r2SCAN+U gives Mn₂CdK₃F₉ (space group P3̄m1, trigonal) a volume of 15 Å³/atom.
r2SCAN+U gives PuPdCuO₆ (space group P1̄, triclinic) a volume of 12 Å³/atom.
r²SCAN gives NpCe₄O₁₀ (space group I4/mmm, tetragonal) a volume of 13 Å³/atom.
r2SCAN+rVV10 gives beta-HfNI a volume of 21 Å³/atom.
r²SCAN gives Ru₃PaBa₄O₁₂ (space group Cm, monoclinic) a volume of 15 Å³/atom.
r²SCAN gives Mn₂Ca₃N₄ (space group C2/m, monoclinic) a volume of 14 Å³/atom.
r2SCAN+rVV10 predicts that Sr₄P₂BrCl (space group P2/m, monoclinic) has a volume of 30 Å³/atom.
r²SCAN gives Pt₄HfCa₃ (space group P4/mmm, tetragonal) a volume of 20 Å³/atom.
r²SCAN gives Cr₃K₂S₆ (space group C2/m, monoclinic) a volume of 22 Å³/atom.
r²SCAN predicts that RhCeSiH (space group P4/nmm, tetragonal) has a volume of 16 Å³/atom.
r²SCAN gives ScFeIr (space group Imma) a volume of 16 Å³/atom.
r2SCAN+rVV10 gives C₁₀H₁₂Cl₂N₂ (space group P2₁/c, monoclinic) a volume of 10 Å³/atom.